Computed values

## KCaCO3F in P-6m2, neutral vacancy on the potassium sublattice, calculated in a cell of 28 atoms
GGA-PBEsol results
remark: doubtful: the moment doesn't fit the electron count, so bands are partly filled on this k-mesh
cell spin magnetic moment: 0.778 μ_B
maximum local spin moment: 0.063 μ_B

## ordered Ge0.25Si0.75 in Pmn2_1, neutral vacancy on the germanium sublattice, 32-atom simulation cell, +1.5% equibiaxial strain parallel to (001)
AM05 results
remark: doubtful
cell spin magnetic moment: 0.220 μ_B
maximum local spin moment: 0.019 μ_B

## chalcopyrite magnesium silicon nitride, neutral vacancy on the nitrogen sublattice, calculated in a cell of 32 atoms
GGA-PBEsol results
cell spin magnetic moment: 0.968 μ_B
maximum local spin moment: 0.113 μ_B

## ordered W0.75Mo0.25S2 in Pmm2, neutral molybdenum antisite on the sulfur site (site 2 of 4), calculated in a cell of 24 atoms
r2SCAN+rVV10 results
cell spin magnetic moment: 2.001 μ_B
maximum local spin moment: 1.935 μ_B

## GeSi2N4 in P2_1/m, aluminum atom occupying a silicon lattice site (site 2 of 2), site fraction 1/8
GGA-PBEsol results
remark: doubtful: the moment doesn't fit the electron count, so bands are partly filled on this k-mesh
cell spin magnetic moment: 0.667 μ_B
maximum local spin moment: 0.151 μ_B

## ordered Mg0.4Zn0.6O in Cm, manganese atom occupying a zinc lattice site (site 3 of 3), site fraction 1/9
DFT-LDA results
cell spin magnetic moment: 5 μ_B
maximum local spin moment: 4.201 μ_B

## CsIO3 (caesium iodate) in R3m, nitrogen atom occupying an oxygen lattice site, site fraction 1/27
r2SCAN+D4 results
cell spin magnetic moment: 1 μ_B
maximum local spin moment: 0.631 μ_B

## rutile TiO2 in P42/mnm, Ta substituting for Ti, 1 in 8
DFT-LDA results
remark: doubtful
cell spin magnetic moment: 0.222 μ_B
maximum local spin moment: 0.026 μ_B

## In2Ga2Se3Te in P3m1, mercury atom occupying an indium lattice site (site 1 of 2), site fraction 1/8
PBE+D3(BJ) results
remark: doubtful: the moment doesn't fit the electron count, so bands are partly filled on this k-mesh
cell spin magnetic moment: 0.543 μ_B
maximum local spin moment: 0.020 μ_B

## rocksalt lead sulphide, neutral sulfur antisite on the lead site, calculated in a cell of 32 atoms
rSCAN results
cell spin magnetic moment: 2 μ_B
maximum local spin moment: 0.602 μ_B

## BN (boron nitride), oxygen atom occupying a nitrogen lattice site in a sheet, site fraction 1/16
TPSS results
cell spin magnetic moment: 1 μ_B
maximum local spin moment: 0.073 μ_B

## WMoSTe3 in P3m1, neutral vacancy on the molybdenum sublattice, calculated in a cell of 24 atoms
r²SCAN results
remark: doubtful
cell spin magnetic moment: 0.375 μ_B
maximum local spin moment: 0.055 μ_B

## In3GaN4 in P-43m, neutral In vacancy, 32-atom cell
GGA-PBEsol results
cell spin magnetic moment: 3 μ_B
maximum local spin moment: 0.419 μ_B

## MgZn5O6 in Cm, iron atom occupying a zinc lattice site (site 3 of 5), with 20% iron
GGA-PBE results
remark: doubtful: the moment doesn't fit the electron count, so bands are partly filled on this k-mesh
cell spin magnetic moment: 4.178 μ_B
maximum local spin moment: 3.267 μ_B

## half-Heusler ScPtSb, neutral scandium antisite on the antimony site, calculated in a cell of 24 atoms
r²SCAN results
cell spin magnetic moment: 2 μ_B
maximum local spin moment: 0.263 μ_B

## GaAlB4N6 in Cm, lead atom occupying an aluminum lattice site, site fraction 1/6
GGA-PBEsol results
cell spin magnetic moment: 0.999 μ_B
maximum local spin moment: 0.214 μ_B

## ordered Ga0.25Al0.75N in P-43m, neutral vacancy on the nitrogen sublattice, calculated in a cell of 32 atoms
GGA-PBEsol results
cell spin magnetic moment: 0.993 μ_B
maximum local spin moment: 0.155 μ_B

## tetragonal spinel trimanganese tetroxide, boron atom occupying an oxygen lattice site, site fraction 1/16
GGA-PBE results
remark: not the ground state; doubtful: the moment doesn't fit the electron count, so bands are partly filled on this k-mesh
cell spin magnetic moment: 47.56 μ_B
maximum local spin moment: 3.867 μ_B

## Cd2YBiO4Br2 in Pm, sulfur atom occupying a bromine lattice site (2-fold site), with 12.5% sulfur
GGA-PBEsol results
cell spin magnetic moment: 1 μ_B
maximum local spin moment: 0.373 μ_B

## LaYNb2O8 in C2, zirconium atom occupying a niobium lattice site (site 2 of 2), with 10% zirconium
r²SCAN results
cell spin magnetic moment: 1 μ_B
maximum local spin moment: 0.243 μ_B

## Ga3AlP4 in P-4m2, Si substituting for P (next to 4 Ga), 1 in 16
PBE+D3(BJ) results
remark: doubtful
cell spin magnetic moment: 0.246 μ_B
maximum local spin moment: 0.038 μ_B

## SiO2 (silicon dioxide) in I-4m2, bismuth atom occupying a silicon lattice site (site 2 of 2), with 20% bismuth
GGA-PBEsol results
cell spin magnetic moment: 1 μ_B
maximum local spin moment: 0.140 μ_B

## MgSc2S4 (magnesium scandium sulfide) in I4_1/amd, titanium atom occupying a scandium lattice site, site fraction 1/8
DFT-LDA results
remark: doubtful: the moment doesn't fit the electron count, so bands are partly filled on this k-mesh
cell spin magnetic moment: 0.818 μ_B
maximum local spin moment: 0.499 μ_B

## ordered Ge1.5Si1.5N4 in Cc, aluminum atom occupying a germanium lattice site (site 1 of 3), site fraction 1/6
r²SCAN results
remark: doubtful
cell spin magnetic moment: 0.500 μ_B
maximum local spin moment: 0.059 μ_B